[r²SCAN] melt-quenched amorphous InGaZnO4 (quench rate 3 K/ps), Ga atom (neighbours O at 1.85, 1.86, 1.86 and 1.87 Å; nearest metal Zn at 2.99 Å), defect-free quenched configuration #8 (remark: not checked against measurements; a learned potential made the glass): Ga 1s XPS binding energy shift (initial-state approximation) referenced to the mean of all Ga sites in the defect-free film = 0.00 eV
[GGA-PBEsol] α-quartz SiO2(0001) with 9.7 geminal silanols per nm², band of the Si-O stretch of OH bonded to Si (mixed with the motion of the slab's own bonds; the lower in wavenumber of 2 such; one mode per cell), slab model with a cell area of 1.4 nm² (remark: such values missed their lab check in r2SCAN+rVV10; less sure, as it couples to atoms that were held): wave number (harmonic) = 876 cm⁻¹
[transition-state theory on r2SCAN+rVV10] hydroxylated monoclinic-phase HfO2 (001), bridging OH site density 7.6 per nm², reaction O-H* + ZrCp(NMe2)3 → O-Zr(C5H5)(NMe2)2* + HNMe2 (first ligand exchange), 1.06 nm² simulation cell (remark: this method missed its lab check on barriers; a lower path may exist; crowded by its periodic images): log10(k/s⁻¹) from the adsorbed state at 100 °C = 11.3, log10(k/s⁻¹) from the adsorbed state at 200 °C = 11.7, log10(k/s⁻¹) from the adsorbed state at 300 °C = 11.9, log10(k/s⁻¹) from the adsorbed state at 400 °C = 12.1
[PBEsol ΔSCF on r2SCAN+rVV10 geometries] Mo(110) surface with a 1/2 ML (2×1) oxygen overlayer in threefold sites, O atom (bonded to C, and to 2 Mo of the surface; O-C 1.19 Å, O-surface Mo 2.36 to 2.58 Å) of intact adsorbed W(CO)6, at a coverage of 0.89/nm² (remark: its lab check passed, but had no case like this; at best metastable, as a reacted form is lower): binding energy of the O 1s photoemission line (zero at the Fermi level, calibrated using one measured line) = 532.71 eV
[rev-vdW-DF2] Ru(0001) with adsorbed AlCl (remark: this method missed its lab check on binding energies): Gibbs adsorption energy within the harmonic approximation at 200 °C and 10 Pa = -1.91 eV, Gibbs adsorption energy within the harmonic approximation at 300 °C and 10 Pa = -1.68 eV, Gibbs adsorption energy within the harmonic approximation at 400 °C and 10 Pa = -1.45 eV
[harmonic transition-state theory on optB88-vdW//rev-vdW-DF2] transfer of one hydrogen atom from SiHCl3* to the surface, leaving SiCl3*, on Ni/Si-terminated NiSi(111) with Si preadsorbed at an areal density of 2.6 nm⁻², periodic surface cell of 1.16 square nanometres (remark: the same calculation in rev-vdW-DF2 missed its lab check on clean surfaces' barriers; may be too fast, as any rise to the separated fragments isn't counted): log10(k1/s⁻¹), forward step, T = 200 °C = 6.7, log10(k1/s⁻¹), forward step, T = 300 °C = 7.6, log10(k1/s⁻¹), forward step, T = 400 °C = 8.2, log10 of the reaction probability per gas-surface collision at 300 °C = -4.1
[ωB97M-V/SMD//B3LYP-D4] aqueous cleavage of the Ge-Ge bond of GeH2(GeH3)-GeH3 (a cluster model of germanium) by HF with HCl, reactants plus 3 explicit H2O, preformed etchant complex conc. 1 M, direct non-adduct route (remark: this method missed its lab check; the change with temperature is unreliable; ωB97M-V's barriers for Ge and SiGe are far above those from measured etch rates): ΔG‡(80 °C, largest rise from reactants or any earlier minimum) = 171.3 kJ mol⁻¹, log10 of the Eyring rate constant per bond (s⁻¹) at 80 °C and 1 M preassociated etchant = -12.5